| formula | symmetry | functional | formation energy per atom [eV atom⁻¹] |
|---|---|---|---|
| CaTiMoP3O12 | #161 | r2SCAN+U | -2.8 |
| barium tetragermanate-type BaSi4O9 | #150 | DFT-r2SCAN | -3.1 |